{"compound": "hexagonal Zn3Li", "space_group": "P6_3/mmc, hexagonal", "method": "DFT-PBEsol", "remark": "doubtful: the cell and its end members may not have kept one structure", "enthalpy of mixing ΔH_mix with respect to pure P63/mmc lithium and P63/mmc zinc [meV per atom]": -154.2}